Computed values

r²SCAN on HSE06 geometries run on rutile titanium dioxide (space group P4_2/mnm, No. 136), Hg at the Ti position, charge -1, spin 1/2, about Ci symmetry, nucleus: Ti with 6 O at 1.91 to 1.99 Å, 3.56 Å from the atom with the most spin, mean of 2 alike (remark: this charge is never the stable one; in a test radical the isotropic part was over 25% off the all-electron value) finished: ⁴⁷Ti Fermi contact term a_iso = 0.18 MHz, dipolar hyperfine constant T for ⁴⁷Ti (A∥ = a_iso + 2T) = -0.32 MHz